{"compound": "TiSnSe2Te2", "system": "sheet", "method": "PBEsol", "E_form [eV per atom]": -0.50}
{"compound": "hexagonal AlBNP", "space_group": "P-6m2", "method": "LDA", "remark": "doubtful: it includes the strain energy of another functional's geometry", "E_form [eV per atom]": 1.49}
{"compound": "rhombohedral AgNi", "space_group": "R-3m", "method": "rev-vdW-DF2", "remark": "doubtful: it includes the strain energy of another functional's geometry", "E_form [eV per atom]": 0.27}
{"compound": "Hg2CuP", "space_group": "Cmcm", "method": "PBE", "remark": "doubtful: it includes the strain energy of another functional's geometry", "E_form [eV per atom]": 0.23}
{"compound": "cubic K2SiF6", "space_group": "Fm-3m", "method": "PBEsol", "E_form [eV per atom]": -3.19, "expt.": "formation enthalpy -2956 kJ/mol, or -3.4041 eV/atom (298 K)"}
{"compound": "orthorhombic ZrCu", "space_group": "Cmcm", "method": "PBEsol", "E_form [eV per atom]": -0.15}
{"compound": "monoclinic zinc metastannate", "space_group": "P2/c", "method": "r2SCAN", "E_form [eV per atom]": -1.58}
{"compound": "Sc2AlN3", "space_group": "I-4m2", "method": "MACE-MPA-0 (machine-learned potential)", "remark": "doubtful: it relaxed to a cell whose proportions differ from the given one's by over 8%", "E_form [eV per atom]": -1.52}